When a Ga atom (with a share of the trapped electrons; neighbours O at 1.86, 1.87 and 1.95 Å; nearest metal Zn at 2.64 Å; 1.52 Å from the defect) at an O vacancy (charge 0; the missing O was bonded to 1 In, 2 Ga and 1 Zn; nearest metals Ga at 1.5 Å, Zn at 1.7 Å, Ga at 2.4 Å, In at 2.5 Å and In at 3.5 Å) in amorphous InGaZnO4 quenched at 270 K/ps is calculated with HSE06 ΔSCF on r²SCAN geometries (remark: not checked against measurements; a learned potential made the glass), the Ga 2p core-level binding energy shift relative to the Ga average in the defect-free film is -0.77 eV.